DFT results

CsK2Bi2Br9 (P321) by r2SCAN+rVV10 shifted to the HSE06 gap -> refractive index at 589 nm (E ⊥ c) 2.18, c-axis refractive index at 589 nm 2.21
rhombohedral Tl₂PbBe₂F₈ (R3̄m, no. 166) by r2SCAN shifted to the HSE06 gap + spin-orbit coupling -> refractive index at 589 nm (E ⊥ c) 1.82, c-axis refractive index at 589 nm 1.79
monoclinic Tl₂Sc₂NpS₆ (C2/m, no. 12) by r2SCAN+rVV10 shifted to the HSE06 gap -> c-axis refractive index at 589 nm 2.72, n(589 nm) for E ⊥ bc 2.79, n (E ∥ b, λ = 589 nm) 2.81
C26H34Ag2N10O6 (P-1) by r2SCAN+rVV10 shifted to the HSE06 gap -> index of refraction at 589 nm for light polarized 21° from the c-axis 1.57, refractive index n at 9° from [010] (λ = 589 nm) 1.88, n (λ = 589 nm, E nearly ⊥ bc) 1.93
K2EuGeSe5 (P21/c) by r2SCAN+rVV10 shifted to the HSE06 gap -> index of refraction at 589 nm for light polarized 27° from the c-axis 2.21, n (E ∥ b, λ = 589 nm) 2.26, RI at 589 nm (vibration direction 27° from a) 2.75
trigonal HgGeSe (P3m1, no. 156) by r2SCAN+rVV10 shifted to the HSE06 gap -> refractive index at 589 nm (E ⊥ c) 4.85, c-axis refractive index at 589 nm 4.47
Ba2Ag2F7 (C2/m) by r2SCAN shifted to the HSE06 gap -> n (E ∥ b, λ = 589 nm) 1.18, index of refraction at 589 nm for light polarized 3° from the c-axis 1.60, n (λ = 589 nm, E nearly ⊥ bc) 1.65
monoclinic AgInMoO₅ (C2/c, no. 15) by r2SCAN shifted to the HSE06 gap -> n(589 nm) for E ⊥ bc 2.05, c-axis refractive index at 589 nm 2.11, n (E ∥ b, λ = 589 nm) 2.16
tetragonal Fr₂PuO₅ (P4/mmm, no. 123) by r2SCAN+rVV10 shifted to the HSE06 gap -> refractive index at 589 nm (E ⊥ c) 1.99, c-axis refractive index at 589 nm 2.12
trigonal RaZnPH (P3m1, no. 156) by r2SCAN shifted to the HSE06 gap -> refractive index at 589 nm (E ⊥ c) 3.50, c-axis refractive index at 589 nm 2.96
Zn2TiON2 (Cmc21) by r2SCAN shifted to the HSE06 gap -> refractive index na at 589 nm 2.61, n (E ∥ b, λ = 589 nm) 2.36, c-axis refractive index at 589 nm 2.31
V4O7F5 (P1) by r2SCAN+U shifted to the HSE06 gap -> refractive index n at 45° from [010] (λ = 589 nm) 2.19, RI at 589 nm (vibration direction 27° from a) 2.25, index of refraction at 589 nm for light polarized 57° from the c-axis 2.48
trigonal Rb₃AcV₂O₈ (P3̄m1, no. 164) by r2SCAN shifted to the HSE06 gap -> refractive index at 589 nm (E ⊥ c) 1.81, c-axis refractive index at 589 nm 1.87
hexagonal GeSi (P6̄m2, no. 187) by r2SCAN shifted to the HSE06 gap -> refractive index at 589 nm (E ⊥ c) 3.96, c-axis refractive index at 589 nm 4.25
BaBiAuSe3 (P21/m) by r2SCAN+rVV10 shifted to the HSE06 gap -> n (E ∥ b, λ = 589 nm) 3.45, refractive index at 589 nm nearly normal to the ab plane 3.51, RI at 589 nm (vibration direction 8° from a) 3.61
tetragonal Ca₄SeS₃ (P4/mmm, no. 123) by r2SCAN shifted to the HSE06 gap -> refractive index at 589 nm (E ⊥ c) 2.25, c-axis refractive index at 589 nm 2.24